Calculated properties

## AgNi2Ca6 in Immm, no. 71
r²SCAN results
mean Bader charge (Ca): 1.14 e
mean Bader charge (Ni): -1.92 e
mean Bader charge (Ag): -2.16 e

## IrCa2O4 in Pbca, no. 61
r²SCAN results
mean Bader charge (Ca): 1.58 e
mean Bader charge (Ir): 1.71 e
mean Bader charge (O): -1.21 e

## Sr2CuAu3As4 in P-4m2
r²SCAN results
mean Bader charge (Sr): 1.47 e
mean Bader charge (Cu): 0.19 e
mean Bader charge (Au): -0.57 e
mean Bader charge (As): -0.35 e

## Au6Ag2Mg in C2/m, no. 12
r²SCAN results
mean Bader charge (Mg): 1.64 e
mean Bader charge (Ag): 0.15 e
mean Bader charge (Au): -0.33 e

## Ga3Pt4PdSr2 in P-4m2, no. 115
r²SCAN results
mean Bader charge (Sr): 1.42 e
mean Bader charge (Pd): -0.29 e
mean Bader charge (Pt): -1.02 e
mean Bader charge (Ga): 0.51 e

## Rh3CaGe2 in P6/mmm, no. 191
r²SCAN results
mean Bader charge (Ca): 1.46 e
mean Bader charge (Rh): -0.62 e
mean Bader charge (Ge): 0.20 e

## Na4CP2O7·2H2O in P-4, no. 81
r2SCAN+rVV10 results
mean Bader charge (Na): 0.89 e
mean Bader charge (H): 0.62 e
mean Bader charge (C): -0.09 e
mean Bader charge (P): 3.63 e
mean Bader charge (O): -1.47 e

## Al2NiLa3O9 in P321, no. 150
r2SCAN+U results
mean Bader charge (La): 2.15 e
mean Bader charge (Ni): 1.45 e
mean Bader charge (Al): 2.59 e
mean Bader charge (O): -1.45 e

## MgPd2Ga2 in P4/mbm
r²SCAN results
mean Bader charge (Mg): 1.55 e
mean Bader charge (Pd): -1.03 e
mean Bader charge (Ga): 0.26 e

## Rb4SrBr6 in R-3c
r2SCAN+rVV10 results
mean Bader charge (Rb): 0.85 e
mean Bader charge (Sr): 1.55 e
mean Bader charge (Br): -0.82 e

## CaLa2Pd9 in P4/mmm
r²SCAN results
mean Bader charge (Ca): 1.34 e
mean Bader charge (La): 1.47 e
mean Bader charge (Pd): -0.48 e

## Ag2AsSe2S in Cmc21, no. 36
r2SCAN+rVV10 results
mean Bader charge (Ag): 0.36 e
mean Bader charge (As): 0.71 e
mean Bader charge (Se): -0.43 e
mean Bader charge (S): -0.58 e

## AuPdO2 in P63/mmc, no. 194
r²SCAN results
mean Bader charge (Pd): 1.25 e
mean Bader charge (Au): 0.48 e
mean Bader charge (O): -0.86 e

## ZnFe2Cr in Cmm2, no. 35
r²SCAN results
mean Bader charge (Cr): 0.23 e
mean Bader charge (Fe): -0.04 e
mean Bader charge (Zn): -0.16 e

## C10H16Ag2I4N4 in P-1, no. 2
r2SCAN+rVV10 results
mean Bader charge (Ag): 0.32 e
mean Bader charge (C): 0.50 e
mean Bader charge (N): -1.34 e
mean Bader charge (H): 0.12 e
mean Bader charge (I): -0.53 e

## YCa2Se3 in Immm, no. 71
r2SCAN+rVV10 results
mean Bader charge (Ca): 1.44 e
mean Bader charge (Y): 1.80 e
mean Bader charge (Se): -1.56 e